Simulation summary

1. AgNaCO3 in No. 194: MACE-MPA-0+D3(BJ) (machine-learned potential) incompressibility 51 GPa